PBEsol+D3(BJ) predicts that half-Heusler ZnLiAs [No. 216] (under 6 GPa pressure) has a volume of 15.2 Å³/atom.
WC gives Sc4YAlN6 (scandium yttrium aluminum nitride) [No. 38] (remark: doubtful: it includes the strain energy of another functional's geometry) an energy of formation of -1.82 eV/atom.